KAg2Sb2 (#12) was studied in r2SCAN+rVV10, where its reflectivity for light of wavelength 450 nm equals 39 %, its reflectivity for light of wavelength 550 nm equals 41 %, its reflectivity for light of wavelength 633 nm equals 40 % and its reflectivity for light of wavelength 650 nm equals 39 %.

Within DFT-r2SCAN, YNi2Tl (#51) is found to have an Y-site Vzz of 3.39 ×10²¹ V/m², an Y-site field-gradient asymmetry parameter of 0.01, a Tl-site Vzz of 14.8 ×10²¹ V/m² and a Tl-site field-gradient asymmetry parameter of 0.05.

K2NaNpF6 (#14) was studied in r2SCAN+U, where its unsigned quadrupole coupling constant (QCC) of Na equals 0.396 MHz and its highest zero-field quadrupole resonance frequency of the Na nuclei equals 0.216 MHz.

SnGe2S6 (C2/c) was studied in r2SCAN+rVV10, where its mh at 8° to the (100) plane normal equals 1.3 m0, its b-axis hole effective mass equals 1.6 m0 and its hole effective mass mh* at 8° from [001] equals 3.7 m0.